DFT results

With HSE, we obtain for a magnesium substitutional on aluminum (Mg_Al) in In3AlP4 (P-43m, #215) an acceptor ionization energy (0/−) of 0.08 eV and an E_c − ε(0/−) of 1.92 eV.

Calculations on the arsenic self-interstitial (As_i) in K2GeAs2 (Ibam, #72) with r2SCAN+rVV10 with HSE06 band edges yield an acceptor ionization energy (0/−) of 0.86 eV and an E_c − ε(0/−) of 0.72 eV.

Calculations on a zinc antisite on the arsenic site (Zn_As) in Zn3(AsO4)2 (P21/c, #14) with r2SCAN with HSE06 band edges yield an acceptor ionization energy (0/−) of 2.19 eV, an E_c − ε(0/−) of 2.19 eV, an ε(2−/3−) − E_v of 3.27 eV and an E_c − ε(2−/3−) of 1.11 eV.

With HSE, we obtain for the iridium vacancy (V_Ir) in GeIrSe (P21, #4) (position 2a, x/a = 0.28, y/b = 0.64, z/c = 0.04) (remark: further charges may be stable) an ε(+/−) − E_v of 0.79 eV and an E_c − ε(+/−) of 0.56 eV.

Calculations on a lithium substitutional on calcium (Li_Ca) in Ca2B6O11 (P21/c, #14) (at (0.42, 0.16, 0.64) on a 4e lattice site) with DD-RSH-CAM (remark: further charges may be stable) yield an acceptor ionization energy (0/−) of 2.59 eV and an E_c − ε(0/−) of 7.36 eV.

With HSE, we obtain for Al on Ti's site in Al4TiO8 (C2/m) (remark: further charges may be stable) an ε(+/0) − E_v of 0.50 eV, a donor ionization energy (+/0) of 3.68 eV, an acceptor ionization energy (0/−) of 1.04 eV and an E_c − ε(0/−) of 3.14 eV.

With r2SCAN with HSE06 band edges, we obtain for a carbon substitutional on nitrogen (C_N) in InGa2N3 (Cmc21, #36) (position 4a, x/a = 0, y/b = 0.19, z/c = 0.59) an acceptor ionization energy (0/−) of 0.99 eV and an E_c − ε(0/−) of 1.17 eV.

With HSE, we obtain for In on Zn's site in K3Zn2F7 (I4/mmm) an ε(+/−) − E_v of 5.16 eV and an E_c − ε(+/−) of 1.47 eV.

With r2SCAN+rVV10 with HSE06 band edges, we obtain for a lithium substitutional on magnesium (Li_Mg) in Cu2MgGeTe4 (I-42m, #121) an acceptor ionization energy (0/−) of 0.05 eV and an E_c − ε(0/−) of 0.83 eV.

Calculations on hydrogen at an interstitial site (H_i) in chalcopyrite AgInTe2 with HSE (remark: further charges may be stable) yield an ε(+/−) − E_v of 0.88 eV and an E_c − ε(+/−) of 0.11 eV.

Calculations on an yttrium antisite on the zinc site (Y_Zn) in YZnPO (R-3m, #166) with HSE (remark: further charges may be stable) yield an ε(+/−) − E_v of 1.64 eV and an E_c − ε(+/−) of 0.40 eV.

Calculations on a carbon substitutional on nitrogen paired with a magnesium substitutional on silicon (C_N–Mg_Si) in beta-Si3N4 with HSE (remark: C_N–Mg_Si(+3) can rearrange into a lower defect; C_N–Mg_Si can rearrange into a lower defect) yield an ε(3+/2+) − E_v of 0.05 eV and an E_c − ε(3+/2+) of 5.73 eV.

With HSE, we obtain for a nitrogen substitutional on sulfur (N_S) in AsS (Pbcn, #60) (Wyckoff 8d, x = 0.11, y = 0.39, z = 0.54) an acceptor ionization energy (0/−) of 0.06 eV and an E_c − ε(0/−) of 1.15 eV.

With HSE, we obtain for an aluminum substitutional on zinc (Al_Zn) in Mg3ZnO4 (Cmmm, #65) an ε(+/0) − E_v of 5.26 eV and a donor ionization energy (+/0) of 0.03 eV.

Calculations on N on Te's site in Cu2CdGeTe4 (I-42m) with r2SCAN+rVV10 with HSE06 band edges yield an acceptor ionization energy (0/−) of 0.04 eV and an E_c − ε(0/−) of 0.65 eV.

Calculations on hydrogen at an interstitial site (H_i) in Pr5Si2O8(SeO3)3F (P-1, #2) with HSE (remark: 4f levels left out) yield an ε(+/−) − E_v of 3.62 eV and an E_c − ε(+/−) of 1.96 eV.

With HSE, we obtain for F vacancy in SrSF (Cmce) an ε(+/−) − E_v of 0.58 eV, an E_c − ε(+/−) of 2.14 eV, an ε(−/2−) − E_v of 2.25 eV, an E_c − ε(−/2−) of 0.47 eV, an ε(2−/3−) − E_v of 2.30 eV and an E_c − ε(2−/3−) of 0.42 eV.

With HSE, we obtain for Hf on La's site next to Si on La's site in hexagonal La2O3 (P-3m1) (remark: the host may rearrange around Hf_La–Si_La(+4)) an ε(4+/2+) − E_v of 0.45 eV and an E_c − ε(4+/2+) of 4.86 eV.

Calculations on Li on Be's site in Be2PN3 (Cmc21) with r2SCAN with HSE06 band edges (remark: further charges may be stable) yield an acceptor ionization energy (0/−) of 1.37 eV and an E_c − ε(0/−) of 4.96 eV.

Calculations on a phosphorus antisite on the indium site paired with a tin substitutional on indium (P_In–Sn_In) in InP with HSE yield an ε(3+/2+) − E_v of 0.54 eV, an E_c − ε(3+/2+) of 0.81 eV, an ε(2+/+) − E_v of 0.67 eV and an E_c − ε(2+/+) of 0.68 eV.

Calculations on a phosphorus substitutional on silicon paired with hydrogen at an interstitial site (P_Si–H_i) in Si2N2O (Cmc21, #36) with r²SCAN (remark: some electrons of P_Si–H_i(-4) may be the host's own; P_Si–H_i(-4) may not be converged; the host may rearrange around P_Si–H_i(-4)) yield an ε(2−/4−) − E_v of 5.57 eV.

Calculations on an aluminum substitutional on carbon (Al_C) in zincblende SiC with r2SCAN with HSE06 band edges (remark: further charges may be stable) yield an ε(+/0) − E_v of 1.49 eV, a donor ionization energy (+/0) of 0.74 eV, an acceptor ionization energy (0/−) of 1.97 eV and an E_c − ε(0/−) of 0.26 eV. In the lab, SiC (3C, F-43m) shows a defect level above the valence band of 250 meV, or 0.25 eV (for Al, acceptor, approximate value). In the lab, SiC (β, F-43m) shows a defect level above the valence band of 200 meV (for Al, acceptor).

Calculations on a bismuth antisite on the indium site (Bi_In) in Ba2BiInS5 (Cmc21, #36) with DD-RSH-CAM (remark: further charges may be stable) yield an ε(+/0) − E_v of 0.49 eV and a donor ionization energy (+/0) of 2.12 eV.

Calculations on Li on Zn's site in La3ZnAlS7 (P63) with DD-RSH-CAM yield an ε(+/−) − E_v of 0.75 eV and an E_c − ε(+/−) of 2.93 eV.